Simulation summary

* B1 ZnO, Sc_Zn defect, 1 in every 27 substituted: r²SCAN unit-cell parameter a 4.290 Å, mean distance between the dopant and its 6 nearest neighbours 2.121 Å, atomic volume change ΔΩ/Ω0 1.608 %
* Au3Sb2 (Ibam): r²SCAN unit-cell parameter a 6.687 Å, b lattice parameter 11.39 Å, unit-cell parameter c 5.917 Å
* mullite-type Bi2Fe4O9, N_O defect (site 3 of 4), 1 in every 18 substituted: r²SCAN (remark: not the ground state) unit-cell parameter a 8.069 Å, b lattice parameter 8.448 Å, unit-cell parameter c 5.958 Å, mean distance between the dopant and its 3 nearest neighbours 1.864 Å, atomic volume change ΔΩ/Ω0 -1.333 %
* YAlO3 perovskite, Ir_Al defect, 1 in every 8 substituted: HSE unit-cell parameter a 5.388 Å, b lattice parameter 7.401 Å, unit-cell parameter c 5.186 Å, mean distance between the dopant and its 6 nearest neighbours 2.036 Å, atomic volume change ΔΩ/Ω0 2.094 %
* Cd7S5Se2 (I-4m2, tetragonal), Br_Se defect, 1 in every 4 substituted: r²SCAN unit-cell parameter a 4.233 Å, unit-cell parameter c 42.03 Å, mean distance between the dopant and its 4 nearest neighbours 2.871 Å, atomic volume change ΔΩ/Ω0 2.157 %
* YNi3Cu2 (P6/mmm, hexagonal), Al_Ni defect, 1 in every 18 substituted: GGA-PBEsol unit-cell parameter a 4.901 Å, unit-cell parameter c 3.920 Å, mean distance between the dopant and its 8 nearest neighbours 2.437 Å, atomic volume change ΔΩ/Ω0 0.904 %
* Mg2MnCl6 (C2/m): r2SCAN+rVV10 unit-cell parameter a 13.24 Å, b lattice parameter 3.636 Å, unit-cell parameter c 8.580 Å, mass density 2.624 g/cc, mean nearest-neighbor separation 2.504 Å, β angle of the conventional unit cell 104.3 °
* Zr2Ti3CrN6 (Amm2, orthorhombic): GGA-PBEsol unit-cell parameter a 4.347 Å, b lattice parameter 4.348 Å, unit-cell parameter c 12.92 Å
* Ba3Fe2SnO9 (P4/mmm, tetragonal), Cr_Fe defect, 1 in every 4 substituted: r²SCAN (remark: doubtful: the run may have ended in a false, metastable or unconverged electronic or spin state) unit-cell parameter a 4.031 Å, unit-cell parameter c 11.96 Å, mean distance between the dopant and its 6 nearest neighbours 1.934 Å, atomic volume change ΔΩ/Ω0 0.489 %
* ordered In0.25Ga0.5Al0.25P (I-4, tetragonal), Se_P defect, 1 in every 16 substituted: r²SCAN unit-cell parameter a 5.606 Å, unit-cell parameter c 11.10 Å, mean distance between the dopant and its 4 nearest neighbours 2.582 Å, atomic volume change ΔΩ/Ω0 1.013 %
* CsKAgSb (P21/m, monoclinic), Ge_Sb defect, 1 in every 8 substituted: HSE unit-cell parameter a 6.557 Å, b lattice parameter 6.499 Å, unit-cell parameter c 7.520 Å, mean distance between the dopant and its 2 nearest neighbours 2.570 Å, atomic volume change ΔΩ/Ω0 -0.712 %
* stannite Cu2CdGeTe4, Au_Cu defect, 6.25% Au doping: r²SCAN unit-cell parameter a 6.194 Å, unit-cell parameter c 12.02 Å, mean distance between the dopant and its 4 nearest neighbours 2.715 Å, atomic volume change ΔΩ/Ω0 0.614 %